- Co(tmeda)Cl2* + SiCl3* → Co(tmeda)Cl* + SiCl4* on Si-terminated CoSi2(111), tmeda: tetramethylethylenediamine: optB88-vdW//rev-vdW-DF2 (remark: the same calculation in rev-vdW-DF2 missed its lab check; close to its periodic image, so may depend on the cell's size; further bonds break past the saddle) transition-state energy relative to the separately adsorbed reactants 0.47 eV
- aminated monoclinic HfO2(001) with 3.8 bridging NH2 and 3.8 bridging OH per nm², band of the antisymmetric Si-C stretch of CH3 bonded to Si (mixed with the rock of CH3 bonded to Si; 2 modes per cell) at the reacting site after the step N-H* + SiMe3(NMe2) → N-SiMe3* + HNMe2, supercell cross-section 1.1 nm²: GGA-PBEsol (remark: the product may have lower forms) mean bond distance of the stretching bonds 1.876 Å